{"compound": "Al4In4P5Sb3", "space_group": "Pm", "system": "neutral phosphorus-on-antimony antisite defect (P_Sb) (next to 1 Al and 3 In), 64-atom cell, from the pure elements", "method": "AM05", "remark": "doubtful: it includes the strain energy of another functional's geometry", "ΔEf [eV]": -0.60}
{"compound": "Bi2Sb4SeTe8", "system": "neutral selenium-on-antimony antisite defect (Se_Sb) (site 3 of 4) in a sheet, 30-atom cell, from the pure elements", "method": "DFT-HSE06", "remark": "doubtful: it includes the strain energy of another functional's geometry", "ΔEf [eV]": 1.35}
{"compound": "NiAu2Zn", "space_group": "P4/mmm", "system": "neutral Au-on-Zn antisite, 32-atom cell, from the pure elements", "method": "DFT-r2SCAN", "ΔEf [eV]": 1.09}
{"compound": "PdPt3Ca2Ge4", "space_group": "P-4m2", "system": "neutral calcium-site vacancy (V_Ca), 30-atom cell, from the pure elements", "method": "DFT-r2SCAN", "remark": "doubtful", "ΔEf [eV]": 3.63}
{"compound": "filled skutterudite Fe4CaSb12", "system": "neutral calcium self-interstitial (Ca_i), 34-atom cell, from the pure elements", "method": "DFT-r2SCAN", "remark": "doubtful", "ΔEf [eV]": -0.09}
{"compound": "Al2TeSe4", "space_group": "I4/m", "system": "neutral aluminum-site vacancy (V_Al), 28-atom cell, from the pure elements", "method": "optB88-vdW", "remark": "doubtful", "ΔEf [eV]": 4.29}
{"compound": "Zn4CuAu2", "space_group": "R-3m", "system": "neutral copper-site vacancy (V_Cu), 28-atom cell, from the pure elements", "method": "r²SCAN+SOC", "ΔEf [eV]": 0.26}
{"compound": "Au4RhMg2", "space_group": "I4/mmm", "system": "neutral rhodium-on-gold antisite defect (Rh_Au), 28-atom cell, from the pure elements", "method": "DFT-PBEsol", "ΔEf [eV]": 1.03}